Simulation summary

We ran r2SCAN+rVV10 on NaTe (P21/c) and found that its shear elastic modulus is 13 GPa and its elastic modulus is 33 GPa.

We ran HSE06 on BaSm2CoO5 (Immm) (remark: 4f levels left out) and found that its theoretical energy gap is 3.08 eV.